Computed values

cobalt disilicide [Fm-3m], Mg in solid solution, rich limits set by the pure elements or spontaneous vacancies, ignoring other compounds / RPBE on r²SCAN geometries (remark: the same calculation in r2SCAN missed its lab check; this route is in doubt) / equilibrium activation energy of diffusion by Si vacancies, from its most stable site (Co-rich) 2.76 eV / equilibrium activation energy of diffusion by Si vacancies, from its most stable site (Si-rich) 3.38 eV
TiSi2 [Fddd], dissolved Ge, rich limits set by the pure elements or spontaneous vacancies, ignoring other compounds / PBEsol on r²SCAN geometries (remark: the same calculation in r2SCAN missed its lab check) / equilibrium activation energy of diffusion by Si vacancies, from its most stable site (Ti-rich) 2.43 eV / equilibrium activation energy of diffusion by Si vacancies, from its most stable site (Si-rich) 3.43 eV